When the aqueous cleavage of the Si-O bond of Si(CH3)2(CH2OC(O)(C(CH3)(=CH2)))-OCH3 by OH⁻ (3 further explicit waters, etchant at 1 mol/L, associative path) is calculated with B3LYP-D4/C-PCM (remark: this method missed its lab check), the Gibbs free energy increase at 25 °C between the two points that define the ωB97M-V barrier is 64.3 kJ/mol. We ran LAK on r²SCAN geometries on an O atom (bonded to 1 In, 1 Ga and 1 Zn at 1.84 to 2.06 Å) in low-density a-InGaZnO₄ (ρ = 5.53 g/cm³) (melt-quench model no. 1, without defects) (remark: such values missed their lab check; a learned potential made the glass; the sign means little, as η is near 1) and found that its NQCC C_Q for ¹⁷O is -4.77 MHz. When bis(ethylcyclopentadienyl)ruthenium adsorbed on a full inhibitor layer of pivalic acid (bound by tBuCOOH → C5H9O2* + ½ H2; 3.8 per nm²) on bare ruthenium(0001) (simulation cell cross-section 1.57 nm²) is calculated with r²SCAN+rVV10 (remark: not checked against measurements), the non-dissociative adsorption energy (negative if bound) is -0.67 eV. We ran ωB97X-D3(BJ) on gaseous MgClBr (name: bromochloromagnesium) and found that its zero-point energy EZP is 0.066 eV. We ran B2GP-PLYP-D3(BJ)//ωB97X-D3(BJ) on the Li⁺ + I⁻ ion-pair channel in gas-phase electron–LiI collisions (remark: not checked against measurements) and found that its thermodynamic threshold (T = 0 K) is 6.00 eV. When a freestanding 0.41-nm-thick (112̄0)-oriented thin film of Os (#194) (3 ML thick) is calculated with r2SCAN (remark: magnetic here, unlike the bulk, perhaps spuriously; functionals differ widely on its moments; another spin state competes), the maximum atomic magnetic moment is 0.45 μB, the minimum local magnetic moment (negative if antiparallel to the largest) is -0.45 μB and the net total of the atom-resolved magnetic moments (6-atom cell) is 0.00 μB. When a parallel bilayer of WSe2 in AbA BcB stacking (under a vertical pressure of 8 GPa, sites lettered from the bottom, anions in capitals) is calculated with r²SCAN+rVV10 (remark: not checked against measurements), the interlayer distance between facing atomic planes is 2.736 Å, the electrostatic potential step Δφ across the slab (vacuum above minus below) is -128.6 mV, the interlayer shear frequency ωS in the rigid-layer model is 27.7 1/cm, the layer-breathing phonon frequency with the layers treated as rigid is 50.1 1/cm, the K-point splitting of the top two valence bands is 158 meV and the ΔV (electrostatic potential averaged over atomic sites, top layer − bottom layer) is -125.3 mV. We ran r²SCAN ΔSCF on r²SCAN+rVV10 geometries on a Mo atom (in Cl2MoO; bonded to O and 2 Cl, and to Si of the surface) of reacted MoOCl4 (split into Cl2MoO (on Si) and 2 × Cl (on Si)) on bare (100)-oriented silicon surface with asymmetric dimers in a primitive (2×2) pattern (θ = 0.85 nm⁻²) (remark: not checked against measurements; other products may be lower; less sure, as electrons probably drifted into a level that the hole pulls down; less sure for a transition metal in a compound) and found that its EB(Mo 3d5/2) − EB(Mo 3d5/2 of gaseous MoOCl₄, site bonded to O and 4 Cl) is -5.80 eV and its final-state (screening) part of the Mo 3d5/2 shift (relative to Mo bonded to O and 4 Cl in gaseous MoOCl4) is -2.77 eV.